Calculated properties

Calculations on RhSbSe (space group P213) with r²SCAN+rVV10 yield a net magnetic moment μ of 0.00 μ_B/atom.

With r2SCAN meta-GGA, we obtain for Ir2 Ni2 Rh1 (space group Immm) (remark: the magnetic order is undecided) a net magnetic moment μ of 0.30 μ_B/atom.

With r2SCAN meta-GGA, we obtain for Al2 C1 Te1 (space group P4_12_12) a net magnetic moment μ of 0.00 μ_B/atom.

With HSE06 hybrid DFT, we obtain for LaZnGeH (space group P3m1) a net magnetic moment μ of 0.00 μ_B/atom.

With r2SCAN meta-GGA, we obtain for Al5 Mn7 Ni4 (space group P4mm) a net magnetic moment μ of 0.07 μ_B/atom.

Calculations on wurtzite FeN (space group P63mc) with GGA-PBEsol yield a net magnetic moment μ of 0.00 μ_B/atom.

With optB86b-vdW, we obtain for Ac1 N1 (space group R3m) a net magnetic moment μ of 0.00 μ_B/atom.

With HSE06+D3, we obtain for HfSe2S (space group P21/m) a net magnetic moment μ of 0.00 μ_B/atom.